Crystal & Space group & Method & Cell volume per atom [Å³ per atom] \\
\hline
BBe6 & R-3 & r2SCAN meta-GGA & 7.7 \\
BaK2Te & I4/mmm & r²SCAN+rVV10 & 59.2 \\